Calculated properties

[r2SCAN+rVV10] trigonal TlBiCdCl₆ in P3̄1c, no. 163: distance to the convex hull = 31 meV/atom, cohesive energy (E_coh) = 2.85 eV/atom, D_calc = 4.40 g cm⁻³, E_form (SOC) = -1.215 eV/atom
[r2SCAN+rVV10] Cs2TcIBr5 in I4mm: distance to the convex hull = 6 meV/atom, cohesive energy (E_coh) = 3.20 eV/atom, D_calc = 4.71 g cm⁻³, E_form (SOC) = -1.295 eV/atom